According to r²SCAN, B$_5$C$_2$ in #14 has an E$_{form}$ of -0.11 eV per atom. At the r²SCAN level, Zn$_3$InSi in #6 shows a mean atomic volume of 18.1 Å3/atom. According to r²SCAN, La3Co4Ge4 in I4/mmm has a bulk modulus K of 67 GPa. At the PBEsol+DMFT at 600 K with U = 3.7 eV and a fixed double counting level, Ti$_9$N in #166 (u: 3.7, double counting: fixed, bands: pbesol, kelvin: 600) shows a relative DMFT spectral weight of the magnetic ions at the poorer gap edge (taken as 0 for no gap or a gap set by a wide band) of 0.00 %. According to r2SCAN+rVV10, Mo3Bi in C2/m has a calculated density of 10.44 g/cc, a decomposition energy ΔE$_d$ (compound minus competing phases) of 30 meV per atom, an energy of cohesion of 5.11 eV per atom and a N(E$_F$) of 0.53 per eV per atom. At the r²SCAN level, Sc$_2$TiAl in #139 shows an E$_{form}$ of -0.22 eV per atom. At the r2SCAN+U level, SrTiO$_2$ in #139 shows a maximum local magnetic moment of 0.73 μB, a saturation magnetic polarisation J$_s$ of 0.00 T and an absolute spin polarisation at the Fermi level of 0.00 %. At the r²SCAN level, Mn$_3$Ni in #129 shows a calculated density of 6.88 g/cc, a decomposition energy ΔE$_d$ (compound minus competing phases) of -1 meV per atom, an energy of cohesion of 3.73 eV per atom and a N(E$_F$) of 0.61 per eV per atom.